Simulation summary

Task: estimate the rev-vdW-DF2 result for CH2CH(CH2)O* + O* → CH2CH(CH)O* + OH* on Ir(111) (remark: this method missed its lab check).
Answer: activation barrier with respect to the separately adsorbed reactants 1.30 eV

Q: What does r²SCAN give for diffusion of the interstitial N along the Σ3 (112)[1-10] symmetric tilt grain boundary in CsCl-type IrAl (remark: not checked against measurements)?
A: The segregation energy of the defect from the IrAl lattice interior (negative = trapped at the boundary) is -2.17 eV.

Q: What does PBEsol ΔSCF on r²SCAN+rVV10 geometries give for a Si atom (bonded to 3 H and N, and to O of the surface) of intact adsorbed trisilylamine on bare MgO(100) (coverage 0.71 per nm²) (remark: its lab check passed, but had no case like this; at best metastable, as a reacted form is lower)?
A: The Si 2p3/2 binding energy (referenced to the vacuum level of the adsorbate-free surface, calibrated to one measured line) is 105.46 eV.

Q: What does r²SCAN give for an H atom (of a hydroxyl; nearest O at 1.000 and 1.71 Å; its O has In at 2.14 Å (which has 5 O), In at 2.20 Å (6 O), In at 2.60 Å (5 O)) at an O vacancy holding two H (charge +2; as one H on metal and a hydroxyl; the missing O was bonded to 3 In and 1 Zn; nearest metals In at 2.1 Å, In at 2.1 Å, In at 2.6 Å, Zn at 2.7 Å and In at 3.6 Å) in amorphous In-Ga-Zn-O (In:Ga:Zn = 5:1:3) (remark: such values missed their lab check, which had only other elements; a learned potential made the glass; includes a lasting rearrangement of the glass)?
A: The ²H quadrupole coupling constant C_Q is 0.196 MHz and the quadrupole asymmetry parameter η is 0.01.

Q: What does r²SCAN give for an O atom (bonded to 3 In; 3.07 Å from the defect) at interstitial H (charge -1; as H on metal; nearest metals Ga at 1.5 Å, In at 3.0 Å, Ga at 3.2 Å, Ga at 3.4 Å and Ga at 3.5 Å) in amorphous InGaZnO4 of low density (4.75 g/cm³) (remark: not checked against measurements; a learned potential made the glass; usually not the lowest form at this charge; without the cell's charged background, about 0.2 eV higher per unit of positive charge; with the core hole its sign may differ)?
A: The O 1s binding energy shift in the initial-state approximation, relative to the O mean in the pristine film is -0.38 eV and the change in the atom's initial-state O 1s binding energy on introducing the defect is 0.03 eV.

Q: What does PBE0-D3(BJ)//ωB97X-D3(BJ) give for dissociative ionization of gaseous Pt(CO)2(PH3) to Pt(CO)2⁺ + PH3 + 2e⁻ by electron impact (remark: not checked against measurements)?
A: The minimum energy thermochemically required for the reaction at 0 K is 10.01 eV.

Q: What does r²SCAN give for aluminum substituted for silicon at the (101) twin boundary in MnP-structured NiSi (one segregated atom for every 1.01 nm² of boundary) (remark: not checked against measurements; the fracture surfaces are metastable)?
A: The Rice-Wang embrittlement energy per solute atom, signed negative for embrittlers and positive for cohesion enhancers, solute at its lowest-energy site on either fracture surface is 0.11 eV, the solute-induced change in work of separation, with the solute at its most stable site on either fracture surface is 0.02 J m⁻² and the solute segregation energy to the free surface of NiSi, substitutional bulk reference, most favourable site on either fracture surface (negative favours segregation) is -0.04 eV.

Q: What does r²SCAN on r²SCAN+rVV10 geometries give for reacted ZnEt2 (split into C2H5Zn (on Cu) and C2H5 (on Cu)) on clean Cu(111) (0.67 nm⁻² coverage) (remark: other products may be lower)?
A: The work function (WF) of the surface with the adsorbed species is 4.51 eV.

Task: estimate the r²SCAN+rVV10 result for a free-standing (111) film of 5 cation layers cut from polar orthorhombic (Pca21) Hf0.5Zr0.5O2 (polar axis c, Hf and Zr in alternate planes, at -3% biaxial strain, with 1 × (OH⁻ added on the positive face and H⁺ added on the negative face) per 43 Å² cell) (remark: not checked against measurements).
Answer: average metal–oxygen bond distance for O bonded to 2 cations at the negatively poled surface 1.98 Å, average Bader charge of 2-fold cation-coordinated oxygen at the negatively polarized surface -1.26 e, average metal–oxygen bond distance for O bonded to 3 cations at the negatively poled surface 2.12 Å, average Bader charge of 3-fold cation-coordinated oxygen at the negatively polarized surface -1.33 e, average metal–oxygen bond distance for O bonded to 4 cations at the negatively poled surface 2.16 Å and average Bader charge of 4-fold cation-coordinated oxygen at the negatively polarized surface -1.33 e

Q: What does r²SCAN + defect scattering theory give for Mo3Al (Pm-3n) (remark: not checked against measurements)?
A: The residual resistivity per at.% excess Mo in the dilute limit, with Mo_Al antisite defects is 40.9 micro-ohm cm and the residual resistivity per at.% excess Al in the dilute limit, with Al_Mo antisite defects is 33.4 micro-ohm cm.

Q: What does B3LYP-D4/C-PCM with 12 explicit outer waters give for [Cr(HPO4)(H2O)5]+ in water (octahedral, quartet, ligand bound by 1 phosphoryl O, protonated at phosphoryl O; ligand, in any protonation state: phosphate)?
A: The mean coordination bond length ⟨Cr–O(phosphoryl)⟩ is 1.947 Å, the average Cr–OH₂ bond length is 2.006 Å, the number of H-bonds donated to outer-shell waters is 8 and the number of hydrogen bonds donated to the solute by outer-shell water molecules is 4.

Task: estimate the r²SCAN-D4/SMD//B3LYP-D4 result for the wet-etch reaction in which liquid water breaks the Si-Si bond of silicon modeled as a SiH2F-SiH3 cluster (extra explicit H2O: 3, medium: pure water, mechanism: associative) (remark: this method missed its lab check).
Answer: Gibbs free energy of association of the separated reactants into the reactant complex at 25 °C 16.4 kJ mol⁻¹, ΔG of the first intermediate (adduct) vs. separated reactants at 25 °C 55.9 kJ mol⁻¹, second-intermediate free energy referenced to the free reactants (bond broken, entering group bonded to the centre, 25 °C) 66.2 kJ mol⁻¹, G_rel of the 3rd TS (3 H transfers, T = 25 °C, separated reactants as reference) 64.3 kJ mol⁻¹ and Gibbs energy ΔG of the post-reactive complex relative to the reactants at infinite separation (25 °C) -89.4 kJ mol⁻¹